At the DFT (r2SCAN) level, Sr2Au2Bi (Immm) (remark: doubtful) shows an energy relative to the Cmmm structure of 58.55 meV/atom.